Computed values

alpha-Al2O3 [R-3c], interstitial Ti by DD-RSH-CAM => distance from the Ti atom to its nearest neighbour, O (charge -2) 2.12 Å, distance from the Ti atom to its nearest neighbour, O (charge -4) 2.14 Å
α-NbO2 [I41/a], interstitial titanium (Ti(i)) by DFT (r2SCAN) (remark: this charge state isn't settled) => distance from the Ti atom to its nearest neighbour, O (charge +5) 2.04 Å, distance from the Ti atom to its nearest neighbour, O (charge +4) 2.07 Å, distance from the Ti atom to its nearest neighbour, O (charge 0) 2.07 Å